Computed values

compound; space group; functional; density of electronic states g(E) within roughly 0.2 eV on either side of the Fermi level [states/eV per atom]
Ba2IrCuZn4; Amm2; GGA-PBEsol; 0.506